DFT results

r²SCAN+rVV10 gives a stack of two AgGaP2Se6 monolayers (remark: this method failed a lab check: work of separation) a separation energy per unit area of 0.262 J m-2.
r²SCAN+rVV10 gives Sr(001) bonded to ZrN(001) an interface separation energy of 0.89 J m-2, a Wad (capped at 2γ_metal) of 0.84 J m-2, a contact angle θ of 0 deg and a metal–substrate distance of 2.81 Å.
r²SCAN+rVV10 gives Sn(100) bonded to CaTiO3(001) (remark: this method failed a lab check: a work of adhesion's change between two substrates) an interface separation energy of 0.62 J m-2, a Wad (capped at 2γ_metal) of 0.62 J m-2 and a contact angle θ of 88 deg.
r²SCAN+rVV10 predicts that Pb(111) [Fm-3m] with a Zn(0001) [P63/mmc] overlayer has a work of separation per unit area of 0.92 J m-2, a shortest film–substrate distance of 3.00 Å and a junction contact potential of 0.68 eV.
r²SCAN+rVV10 gives Ni(111) bonded to BeAl2O4(101) (remark: this method failed a lab check: a work of adhesion's change between two substrates) an interface separation energy of 1.46 J m-2, a Wad (capped at 2γ_metal) of 1.46 J m-2 and a contact angle θ of 114 deg.
r²SCAN+rVV10 gives RuAl(110) [Pm-3m] with a PdCu3(110) [Pm-3m] overlayer a work of separation per unit area of 3.49 J m-2, a shortest film–substrate distance of 2.41 Å and a junction contact potential of -0.39 eV.
r²SCAN+rVV10 predicts that PbZrO3(001) [Pbam] with a Ba3P4(110) [Fdd2] overlayer has a work of separation per unit area of 1.03 J m-2, a shortest film–substrate distance of 2.61 Å and an interface dipole potential step ΔV of -0.40 eV.
r²SCAN+rVV10 predicts that HgCdTe2(001) [P-4m2] [zincblende (100)] with a BaTiO3(100) [Amm2] overlayer has a work of separation per unit area of 0.39 J m-2, a shortest film–substrate distance of 2.65 Å and an interface dipole potential step ΔV of 0.14 eV.
r²SCAN+rVV10 predicts that P4/mmm MnPt(110) on Pnma IrGe(101) has a work of separation per unit area of 3.43 J m-2, a shortest film–substrate distance of 2.51 Å and a junction contact potential of -0.54 eV.
r²SCAN+rVV10 predicts that Ti(0001) bonded to ZrSi(210) (remark: this method failed its lab check) has an interface separation energy of 3.77 J m-2, a Wad (capped at 2γ_metal) of 3.77 J m-2 and a contact angle θ of 55 deg.
r²SCAN+rVV10 gives ZnGa2O4(100) [Fd-3m] with an Al2O3(100) [C2/m] overlayer a work of separation per unit area of 1.53 J m-2, a shortest film–substrate distance of 1.80 Å and an interface dipole potential step ΔV of 0.44 eV.
r²SCAN+rVV10 gives InSe(0001) [R3m] with a Sc2Te3(001) [Fddd] overlayer a work of separation per unit area of 0.23 J m-2, a shortest film–substrate distance of 3.28 Å and an interface dipole potential step ΔV of 0.27 eV.